DFT results

r2SCAN run on an As dangling bond (backed by one As, one Ga and one In) with added O near the interface of Al2O3 on As-terminated In0.5Ga0.5As(001), 0.9 Å into the In0.5Ga0.5As from interface 1, the upper As-terminated (001) face of In0.5Ga0.5As against Al2O3 (remark: one site in one model; a metastable level in HSE06; a lower structure may be missing; the passivant doesn't stay bonded at the defect; the defect moves or rebonds away from this site; the same calculation in HSE06 missed its lab check) finished: E_t − E_v (-2/-3), In0.5Ga0.5As = 0.15 eV